First-principles data

Calculations on AlGeF₅ (Immm, orthorhombic) with r2SCAN meta-GGA yield a ∂E_g/∂p of -51.7 meV/GPa, a computed band gap volume deformation potential of 4.65 eV, a computed direct band gap deformation potential ∂E_g,dir/∂ln V of 2.40 eV and a hydrostatic bulk modulus of 89.9 GPa. Calculations on K2NaInBi2 (Ibam) with r2SCAN+rVV10 yield a ∂E_g/∂p of 109 meV/GPa, a computed band gap volume deformation potential of -2.03 eV, a computed direct band gap deformation potential ∂E_g,dir/∂ln V of -2.03 eV and a hydrostatic bulk modulus of 18.7 GPa. With r2SCAN+rVV10, we obtain for Rb₆Sn₂S₇ (P2₁2₁2₁, orthorhombic) a ∂E_g/∂p of 63.4 meV/GPa, a computed band gap volume deformation potential of -1.24 eV, a computed direct band gap deformation potential ∂E_g,dir/∂ln V of -1.24 eV and a hydrostatic bulk modulus of 19.6 GPa. Calculations on MnGe₂Te₂F₂ (P4̄m2, tetragonal) with r2SCAN meta-GGA yield a ∂E_g/∂p of -5.1 meV/GPa, a computed band gap volume deformation potential of 0.29 eV, a d(log moment)/d(log volume) of 0.22 and a hydrostatic bulk modulus of 56.7 GPa. Calculations on NaYb(BH4)4 (C2/c) with r2SCAN meta-GGA yield a ∂E_g/∂p of -45.1 meV/GPa, a computed band gap volume deformation potential of 0.32 eV, a computed direct band gap deformation potential ∂E_g,dir/∂ln V of 0.31 eV and a hydrostatic bulk modulus of 7.0 GPa. Calculations on BaAl₄O₇ (Pmn2₁, orthorhombic) with r2SCAN meta-GGA yield a ∂E_g/∂p of 80.1 meV/GPa, a computed band gap volume deformation potential of -3.79 eV, a computed direct band gap deformation potential ∂E_g,dir/∂ln V of -4.53 eV and a hydrostatic bulk modulus of 47.3 GPa. With r2SCAN+U, we obtain for SnVO(PO₄) (P1̄, triclinic) a ∂E_g/∂p of -55.7 meV/GPa, a computed band gap volume deformation potential of 4.34 eV, a computed direct band gap deformation potential ∂E_g,dir/∂ln V of 4.13 eV, a d(log moment)/d(log volume) of 0.06 and a hydrostatic bulk modulus of 78.0 GPa. With r2SCAN+U, we obtain for Mn₂GaCr₃O₈ (R3̄m, rhombohedral) a ∂E_g/∂p of -2.5 meV/GPa, a computed band gap volume deformation potential of 0.47 eV, a computed direct band gap deformation potential ∂E_g,dir/∂ln V of -1.36 eV, a d(log moment)/d(log volume) of 0.21 and a hydrostatic bulk modulus of 187 GPa.